Calculated properties

Task: estimate the r²SCAN+rVV10 result for a 6-atom titanium nucleus on the clean TiC(100) surface (energetically preferred 3D or upright adsorption geometry).
Answer: closest Ti···Ti contact within the cluster 2.50 Å, nearest-neighbour distance to surface C 2.05 Å, cluster net charge from Bader analysis 2.94 e, Σm_Hirshfeld over the cluster atoms (spin only) 1.2 μ_B and cluster adhesion energy referenced to the unrelaxed gas-phase cluster in its supported shape (positive means bound) 13.13 eV

Q: What does r²SCAN+rVV10 give for a 3-atom Ti nanocluster on the clean (10-10) face of wurtzite-type ZnO (lowest-energy structure found, surface reactions included) (remark: it reacts with the surface, and a lower structure may well be missing)?
A: The closest Ti···Ti contact within the cluster is 2.62 Å, the nearest-neighbour distance to surface O is 1.80 Å, the cluster net charge from Bader analysis is 6.10 e, the Σm_Hirshfeld over the cluster atoms (spin only) is 0.8 μ_B and the cluster adhesion energy referenced to the unrelaxed gas-phase cluster in its supported shape (positive means bound) is 17.75 eV.

Task: estimate the r²SCAN+rVV10 result for Ti4 cluster on Cu(111) (most favorable lying-down configuration).
Answer: closest Ti···Ti contact within the cluster 2.55 Å, nearest-neighbour distance to surface Cu 2.52 Å, cluster net charge from Bader analysis 2.34 e, Σm_Hirshfeld over the cluster atoms (spin only) 0.7 μ_B and cluster adhesion energy referenced to the unrelaxed gas-phase cluster in its supported shape (positive means bound) 9.53 eV

Q: What does r²SCAN+rVV10 give for Ti 3-atom cluster on α-cristobalite SiO2(101) with 4.9 F per square nanometre (most favorable lying-down configuration) (remark: the flat form isn't level)?
A: The closest Ti···Ti contact within the cluster is 2.41 Å, the nearest-neighbour distance to surface F is 2.04 Å, the cluster net charge from Bader analysis is 1.66 e, the Σm_Hirshfeld over the cluster atoms (spin only) is 2.0 μ_B and the cluster adhesion energy referenced to the unrelaxed gas-phase cluster in its supported shape (positive means bound) is 3.01 eV.

Task: estimate the RPBE result for a 2-atom Ti cluster on Co(0001) (lowest flat-lying form).
Answer: closest Ti···Ti contact within the cluster 3.24 Å, nearest-neighbour distance to surface Co 2.15 Å, cluster net charge from Bader analysis 1.76 e, Σm_Hirshfeld over the cluster atoms (spin only) 2.0 μ_B and cluster adhesion energy referenced to the unrelaxed gas-phase cluster in its supported shape (positive means bound) 8.00 eV

Task: estimate the r²SCAN+rVV10 result for Ti6 cluster on Al(111) (most favorable lying-down configuration) (remark: the program warned about an electronic state).
Answer: closest Ti···Ti contact within the cluster 2.59 Å, nearest-neighbour distance to surface Al 2.59 Å, Σm_Hirshfeld over the cluster atoms (spin only) 5.2 μ_B and cluster adhesion energy referenced to the unrelaxed gas-phase cluster in its supported shape (positive means bound) 13.83 eV

Task: estimate the r²SCAN+rVV10 result for Ti5 cluster on Ir(111) (energetically preferred 3D or upright adsorption geometry).
Answer: closest Ti···Ti contact within the cluster 2.65 Å, nearest-neighbour distance to surface Ir 2.36 Å, cluster net charge from Bader analysis 4.13 e, Σm_Hirshfeld over the cluster atoms (spin only) 3.8 μ_B and cluster adhesion energy referenced to the unrelaxed gas-phase cluster in its supported shape (positive means bound) 19.19 eV

Task: estimate the r²SCAN+rVV10 result for an adsorbed titanium cluster of 2 atoms on single-layer WS2 (most favorable lying-down configuration).
Answer: closest Ti···Ti contact within the cluster 2.91 Å, nearest-neighbour distance to surface S 2.26 Å, cluster net charge from Bader analysis 1.96 e, Σm_Hirshfeld over the cluster atoms (spin only) 1.1 μ_B and cluster adhesion energy referenced to the unrelaxed gas-phase cluster in its supported shape (positive means bound) 3.65 eV